Simulation summary

| Crystal | Symmetry | System | Theory | Remark | Result |
|---|---|---|---|---|---|
| monoclinic HfO2 | P2_1/c | In(Hf)-H(i), μ_tot(q = 0) = 0 μB, μ_tot(q = -1) = 1 μB | HISS | one charge is never the lowest (negative U); from an extrapolated curve; such values missed their lab check | Franck–Condon shift dFC in charge state -1, from the geometry of charge state 0 1.05 eV; Huang–Rhys factor in charge state -1, starting from the geometry of charge state 0 28 |
| 4H-SiC | P6_3mc | C(i)-O(i), μ_tot(q = +1) = 1 μB, μ_tot(q = 0) = 0 μB | r²SCAN | such values missed their lab check | Franck–Condon shift dFC in charge state +1, from the geometry of charge state 0 0.85 eV; Huang–Rhys factor in charge state +1, starting from the geometry of charge state 0 20; effective vibrational energy ħΩ of the charge +1 state along the +1/0 configuration coordinate 39 meV; Franck–Condon shift dFC in charge state 0, from the geometry of charge state +1 0.59 eV; Huang–Rhys factor in charge state 0, starting from the geometry of charge state +1 10; effective vibrational energy ħΩ of the charge 0 state along the +1/0 configuration coordinate 52 meV |